Simulation summary

We ran hybrid DFT (HSE06) on a (110) slab of Y₂Sc₃ [I4/mmm] (7.1 Å thin film) and found that its workfunction is 2.74 eV.